Crystal & Symmetry & Case & Method & Result \\
\hline
InBiO2 & P63/mmc & (10-10) surface, 8.7 Å film & r2SCAN & mean NN distance 2.212 angstrom; geometric slab thickness excluding atomic radii 7.844 angstrom; minimum distance between any two atoms 2.110 angstrom \\
Mn2FeAl3 & P4/mmm & (110) surface, 4.0 Å film & r2SCAN & net spin moment 1.52 Bohr magnetons per atom \\